First-principles data

r²SCAN gives Si3N4 [No. 159] (α-Si3N4-type, tension along [2-1-10] under uniaxial stress) a strain energy (at 15% tensile strain) of 238.2 meV/atom, a strain energy (at 17.5% tensile strain) of 313.9 meV/atom, a strain energy (at 18.4% tensile strain) of 341.0 meV/atom, a strain energy (at 18.8% tensile strain) of 353.4 meV/atom and a strain energy (at 19.1% tensile strain) of 363.3 meV/atom. TASK on r2SCAN geometries predicts that hexagonal GaN (P63mc) in which B substitutes for 1.39% of the Ga (dopant concentration 6.1×10²⁰ cm⁻³) (periodically repeated neutral dopants, lattice constants fixed at the undoped r2SCAN values, no SOC) (remark: the same calculation in HSE06 missed its lab check) has a calculated change in the band gap on doping (between the host-like band edges) of -0.027 eV. transition-state theory on rev-vdW-DF2 gives a lone P ad-atom directly on RuAl(110), with no layer in between (remark: the same calculation in r2SCAN+rVV10 missed its lab check on barriers) a rate per path of hopping in the easiest direction (25 °C) of 1.8e-07 s⁻¹, a rate per path of hopping in the easiest direction (100 °C) of 0.0014 s⁻¹, a rate per path of hopping in the easiest direction (250 °C) of 42 s⁻¹ and a rate per path of hopping in the easiest direction (400 °C) of 12000 s⁻¹. r2SCAN+rVV10 gives an antipolar Pbca HfO2 (100) slab in vacuum (6 cation layers) (top and bottom surfaces each with 1 O swapped for as many NH per 26 Å², Miller indices of the 10.0 × 5.2 × 5.0 Å cell) (remark: not checked against measurements; the bare film is only metastable; sensitive to the arrangement of H) a change in ionisation energy from the bare film (from the bulk band edge, mean of both faces) of -0.86 eV.